{"formula": "Nb3Ir2Pd", "sg": "P4/mmm", "xc": "r2SCAN", "CIELAB lightness": 81, "CIE a*": -2, "color parameter b*": 1, "C* value in CIELAB color space": 3}
{"formula": "hexagonal MgPtIn", "sg": "P-62m", "xc": "r2SCAN", "CIELAB lightness": 88, "CIE a*": -1, "color parameter b*": 8, "C* value in CIELAB color space": 8}
{"formula": "CoO2", "sg": "Pnnm", "xc": "r2SCAN+U", "CIELAB lightness": 62, "CIE a*": 6, "color parameter b*": -6, "C* value in CIELAB color space": 9}
{"formula": "tetragonal chromium dihydride", "sg": "I4/mmm", "xc": "r2SCAN", "CIELAB lightness": 74, "CIE a*": 0.00, "color parameter b*": 6, "C* value in CIELAB color space": 6}
{"formula": "hexagonal Ca3PtAl3Si2", "sg": "P-62m", "xc": "r2SCAN", "CIELAB lightness": 77, "CIE a*": -4, "color parameter b*": 7, "C* value in CIELAB color space": 8}
{"formula": "tetragonal MgNbPd6", "sg": "P4/mmm", "xc": "r2SCAN", "CIELAB lightness": 83, "CIE a*": -1, "color parameter b*": 1, "C* value in CIELAB color space": 2}
{"formula": "rhombohedral Ce2Ir5B2", "sg": "R-3m", "xc": "r2SCAN", "CIELAB lightness": 81, "CIE a*": 0.00, "color parameter b*": 2, "C* value in CIELAB color space": 2}
{"formula": "trigonal LaMg5Sb4", "sg": "P-3m1", "xc": "r2SCAN+rVV10", "CIELAB lightness": 68, "CIE a*": -2, "color parameter b*": -5, "C* value in CIELAB color space": 6}
{"formula": "tetragonal Sc4SnGe2", "sg": "I-42d", "xc": "r2SCAN", "CIELAB lightness": 75, "CIE a*": 1, "color parameter b*": 3, "C* value in CIELAB color space": 3}
{"formula": "monoclinic Zr2NbC2", "sg": "C2/m", "xc": "r2SCAN", "CIELAB lightness": 71, "CIE a*": 1, "color parameter b*": 0.00, "C* value in CIELAB color space": 1}
{"formula": "monoclinic AgZn5Al", "sg": "C2/c", "xc": "r2SCAN", "CIELAB lightness": 90, "CIE a*": 0.00, "color parameter b*": -2, "C* value in CIELAB color space": 2}
{"formula": "tetragonal ScCoNiB2", "sg": "I-4m2", "xc": "r2SCAN", "CIELAB lightness": 79, "CIE a*": 3, "color parameter b*": 4, "C* value in CIELAB color space": 5}
{"formula": "monoclinic ZrIn5", "sg": "Cm", "xc": "r2SCAN", "CIELAB lightness": 87, "CIE a*": 0.00, "color parameter b*": 0.00, "C* value in CIELAB color space": 0.00}
{"formula": "rhombohedral Mg4Ni3Rh", "sg": "R-3m", "xc": "r2SCAN", "CIELAB lightness": 81, "CIE a*": 3, "color parameter b*": 13, "C* value in CIELAB color space": 13}
{"formula": "TiV2Al", "sg": "F-43m", "xc": "r2SCAN", "CIELAB lightness": 76, "CIE a*": 3, "color parameter b*": 0.00, "C* value in CIELAB color space": 3}
{"formula": "monoclinic Pd2AuBi2", "sg": "C2/m", "xc": "r2SCAN", "CIELAB lightness": 83, "CIE a*": 0.00, "color parameter b*": 1, "C* value in CIELAB color space": 1}
{"formula": "Mg3RhGa2", "sg": "Immm", "xc": "r2SCAN", "CIELAB lightness": 78, "CIE a*": 4, "color parameter b*": 4, "C* value in CIELAB color space": 6}
{"formula": "tetragonal CaLaCu", "sg": "I4mm", "xc": "r2SCAN+rVV10", "CIELAB lightness": 81, "CIE a*": -1, "color parameter b*": 6, "C* value in CIELAB color space": 6}
{"formula": "tetragonal HfCu", "sg": "P4/nmm", "xc": "r2SCAN", "CIELAB lightness": 78, "CIE a*": 0.00, "color parameter b*": -5, "C* value in CIELAB color space": 5}
{"formula": "tetragonal WPt2Au", "sg": "P4/mmm", "xc": "r2SCAN", "CIELAB lightness": 81, "CIE a*": 5, "color parameter b*": -1, "C* value in CIELAB color space": 6}
{"formula": "Sr2Cu6Zn3", "sg": "R-3c", "xc": "r2SCAN", "CIELAB lightness": 86, "CIE a*": -2, "color parameter b*": 7, "C* value in CIELAB color space": 7}
{"formula": "orthorhombic PdCu5Au6", "sg": "Immm", "xc": "r2SCAN", "CIELAB lightness": 83, "CIE a*": 0.00, "color parameter b*": 10, "C* value in CIELAB color space": 10}
{"formula": "orthorhombic BaZnSn4", "sg": "Cmcm", "xc": "r2SCAN", "CIELAB lightness": 82, "CIE a*": 1, "color parameter b*": 3, "C* value in CIELAB color space": 3}
{"formula": "Tm3Cu4Si4", "sg": "Immm", "xc": "r2SCAN", "CIELAB lightness": 74, "CIE a*": 3, "color parameter b*": 0.00, "C* value in CIELAB color space": 3}
{"formula": "orthorhombic MgScZrS4", "sg": "Imma", "xc": "r2SCAN", "CIELAB lightness": 47, "CIE a*": -1, "color parameter b*": -13, "C* value in CIELAB color space": 13}
{"formula": "HfNi7As2", "sg": "I4/mmm", "xc": "r2SCAN", "CIELAB lightness": 81, "CIE a*": 0.00, "color parameter b*": 4, "C* value in CIELAB color space": 4}
{"formula": "Sr4Mg6F19", "sg": "I23", "xc": "r2SCAN", "CIELAB lightness": 5, "CIE a*": 6, "color parameter b*": -4, "C* value in CIELAB color space": 7}
{"formula": "tetragonal YSc2GaO", "sg": "P4/mmm", "xc": "r2SCAN", "CIELAB lightness": 79, "CIE a*": 3, "color parameter b*": 1, "C* value in CIELAB color space": 3}
{"formula": "Y2AuAl2", "sg": "P4/mbm", "xc": "r2SCAN", "CIELAB lightness": 75, "CIE a*": 4, "color parameter b*": 0.00, "C* value in CIELAB color space": 4}
{"formula": "orthorhombic La2PdSi3", "sg": "Fmmm", "xc": "r2SCAN", "CIELAB lightness": 73, "CIE a*": 0.00, "color parameter b*": 2, "C* value in CIELAB color space": 2}
{"formula": "tetragonal LaAgZnAl2", "sg": "I-4m2", "xc": "r2SCAN", "CIELAB lightness": 78, "CIE a*": -1, "color parameter b*": -2, "C* value in CIELAB color space": 2}
{"formula": "tetragonal MnTiN2", "sg": "I4_1/amd", "xc": "r2SCAN", "CIELAB lightness": 66, "CIE a*": 12, "color parameter b*": 11, "C* value in CIELAB color space": 17}